* amorphous Si3N4 with 4.3 NH2 and 4.3 NH per nm², reaction N-H* + RuCpEt(CO)2 → N-RuEt(CO)2* + CpH (RuCpEt(CO)2 = dicarbonyl(cyclopentadienyl)(ethyl)ruthenium) at a full inhibitor layer of acetic acid (bound by AcOH + NH2* → C2H3O2* + NH3; 4.3 per nm²), less one molecule per cell,, 1.16 nm² cell: r²SCAN+rVV10 (remark: not checked against measurements; its edge-sharing tetrahedra may be unusually reactive; one patch of a glass that a learned potential made; the slab has a lower form) ETS − E(separated reactants) 1.58 eV, barrier height measured from the adsorbed state 2.44 eV, shift of the transition-state energy by the inhibitor, inhibited less uninhibited surface, each at its best site 0.71 eV, ΔE, separated reactants → adsorbed products 1.08 eV, overall reaction energy, separated reactants to separated products 1.42 eV
* Ni(CH3N(CH2)CH2CH2N(CH3)CH3)* → Ni* + CH3N(CH2)CH2CH2N(CH3)CH3* over the Al/Ni-terminated NiAl (110) surface: r²SCAN+rVV10//rev-vdW-DF2 (remark: this method puts whole depositions too far uphill) surface reaction energy ΔE, each adsorbate in its own cell 0.63 eV
* gas-phase reaction NbF4(NHtBu) → NbF4 + NHtBu: a collision-limit estimate on CCSD(T)//PBE0-D3(BJ) (remark: not checked against measurements) log10 k∞ (s⁻¹), upper bound, 200 °C -16.7, log10 k∞ (s⁻¹), upper bound, 300 °C -10.3, log10 k∞ (s⁻¹), upper bound, 400 °C -5.7
* reaction [CH3][N]1[Si]2[N]([CH3])[C]12[CH3]* → cyclo[C(CH3)N(CH3)SiN(CH3)]* on Ru(10-11): rev-vdW-DF2 (remark: the barrier may be far too high, as the path may not begin at the reactant's lowest pose; further bonds break past the saddle) dTS(Si-C), breaking bond 2.52 Å, abs(ν_imag) at the TS, rigid slab 142 cm-1, transition-state net Bader charge of the adsorbate 0.11 e, zero-point energy correction to the forward activation energy -0.03 eV
* the gas-phase ion-pair formation e⁻ + SiMe2F(NHSiMe3) → SiMe2F⁻ + NHSiMe3⁺ (rearranged) + e⁻: ωB97M-V//ωB97X-D3(BJ) (remark: not checked against measurements) thermodynamic threshold energy at 0 K 9.58 eV
* electron-impact fragmentation of RuF2Cl gas into the cation RuFCl⁺ and the atomic anion F⁻: B2GP-PLYP-D3(BJ)//ωB97X-D3(BJ) (remark: not checked against measurements) thermodynamic threshold energy at 0 K 10.04 eV
* Al2O3/GaN(0001), Al atom (bonded to 3 O at 1.76 to 1.80 Å and 1 N at 1.86 Å; 0.9 Å into the amorphous Al2O3 from the interface at the N face (000-1) of GaN) in a stack: HSE06 ΔSCF (remark: atoms' shifts narrowly missed their lab check; one small model of the interface; the glass has partly ordered; the frozen core made Al's shifts 12% off in test molecules) aluminum 2p binding energy minus its average over the interior of the amorphous Al2O3 layer -0.22 eV
* Bi-doped SiGe (F-43m, 6.25% of Si sites substituted, 1.5×10²¹ cm⁻³), ordered alloy, neutral dopants in a periodic supercell, undoped r2SCAN lattice parameters, without SOC: LAK on r²SCAN geometries (remark: the same calculation in HSE06 missed its lab check) rigid-band electron optical effective mass of the undoped host at equal carrier density 0.406 mₑ, bare plasma frequency ωp of the pristine host under rigid-band n-type doping to the same carrier density 2.23 eV
* CH3C(O)2CHC(CH2)O adsorbed on the Mo (110) facet: RPBE//rev-vdW-DF2 (remark: the same calculation in rev-vdW-DF2 missed its lab check) formation energy taking CH4(g), H2O(g) and H2(g) as reference states 4.98 eV
* Si dangling bond (backed by two N and one O) with P in place of the Si near the interface of SiO2 on Si3N4, a-Si3N4 side of interface 2, d = 0.7 Å: HISS (remark: one site in one model; the glass itself may hold the carrier; the same calculation in HSE06 missed its lab check) ε(+1/0) − E_VBM, a-Si3N4 0.91 eV, ε(-1/-2) − E_VBM, a-Si3N4 4.39 eV
* SiO2/Si(001) interface, Si dangling bond (backed by three Si, a model of the Pb1 centre) near the interface, 0.6 Å into the Si from interface 2, total charge 0, reaction: Si-H + H′2 → Si-H′ + HH′: HSE06 + transition-state theory with a kT/h prefactor (remark: one path at one site in one model; this method missed its lab check) common logarithm of the forward rate coefficient in s⁻¹, with zero-point correction, at 125 °C -18.8, common logarithm of the forward rate coefficient in s⁻¹, with zero-point correction, at 400 °C -5.6, decadic logarithm of the ZPVE-corrected rate constant of the reverse reaction in s⁻¹ at 125 °C -21.2, decadic logarithm of the ZPVE-corrected rate constant of the reverse reaction in s⁻¹ at 400 °C -7.1
* aqueous [Co(C6H4N3)(H2O)5]⁺, octahedral, quartet, ligand bound by 1 ring N; ligand, in any protonation state: benzotriazole: B3LYP-D4/C-PCM with no outer waters O–H bond length for the most positively charged H 0.971 Å, zero-point energy 574.9 kJ/mol, CN_Co 6